P63/mmc V2AlC(10-10) on P42/mnm ZnF2(100) was studied in r2SCAN+rVV10 with HSE06 band edges (remark: this method failed a lab check: a barrier's change between two metals on one substrate), where its n-type Schottky barrier equals 1.10 eV and its p-type Schottky barrier equals 5.06 eV.